Q: What does BEEF-vdW on rev-vdW-DF2 geometries give for an ordered monolayer of the carboxylic acid C13H26O2 (R-COOH → RCOO* + ½ H2, R = dodecyl) on bare WC(0001), ending in W (molecules packed at 4.55 per nm², 1 to a cell) (remark: not checked against measurements)?
A: The work function of the uncoated surface is 5.09 eV.

Task: estimate the rev-vdW-DF2 result for an ordered monolayer of the thiol C12H26S (R-SH → RS* + ½ H2, R = dodecyl) on unmodified titanium (0001) (molecules packed at 5.39 per nm², 2 to a cell) (remark: not checked against measurements; r2SCAN+rVV10's magnetism here may be an artefact).
Answer: work function of the uncoated surface 4.56 eV

Task: estimate the rev-vdW-DF2 result for an ordered monolayer of the sulfonic acid C4H10O3S (R-SO3H → RSO3* + ½ H2, R = butyl) on unmodified aluminum (111) (molecules packed at 3.63 per nm², 1 to a cell) (remark: not checked against measurements).
Answer: work function of the uncoated surface 4.25 eV

Q: What does optB88-vdW on rev-vdW-DF2 geometries give for an ordered monolayer of the alcohol C4H10O (R-OH → RO* + ½ H2, R = butyl) on unmodified iridium (111) (molecules packed at 4.49 per nm², 2 to a cell) (remark: not checked against measurements; noisy by about 0.05 eV)?
A: The work function of the uncoated surface is 5.77 eV.